- chalcopyrite copper iron diselenide: r2SCAN+rVV10 formation enthalpy -0.34 eV/atom
- WCdCa2O6 (P2_1/c): r2SCAN formation enthalpy -2.64 eV/atom
- thiogallate-type SnHg2Se4: PBE formation enthalpy -0.27 eV/atom
- NbVF7 (Cmcm): r2SCAN+U formation enthalpy -3.27 eV/atom
- Na2FeScO4 (P2/m): r2SCAN formation enthalpy -2.42 eV/atom
- Nb6Ti3Se (Cmcm): r2SCAN+rVV10 formation enthalpy -0.24 eV/atom
- Be14Ni9W6 (Fm-3m), spin-paired calculation: r2SCAN formation enthalpy -0.24 eV/atom
- CsSi2BO6 (P1): r2SCAN formation enthalpy -2.77 eV/atom
- RbBeP (P63/mmc): LAK formation enthalpy -0.50 eV/atom
- CsHf2Se6 (Immm): r2SCAN formation enthalpy -1.30 eV/atom
- iron(III) oxide-hydroxide (FeO(OH)) (Pna2_1): r2SCAN formation enthalpy -1.43 eV/atom [measured: FeO(OH) (goethite (α), Pnma): formation enthalpy = -559.3 kJ/mol (298 K)]
- Fe3Sc3Ga2Se12 (P63): r2SCAN formation enthalpy -0.98 eV/atom
- Mn11Co4O24 (Cm): r2SCAN+U formation enthalpy -1.80 eV/atom
- NiTa2B6 (P6mm): r2SCAN formation enthalpy -0.44 eV/atom
- Ga3Al2As5 (Imm2): r2SCAN formation enthalpy -0.52 eV/atom
- Nb2LiSe (P4/nmm): r2SCAN+rVV10 formation enthalpy -0.50 eV/atom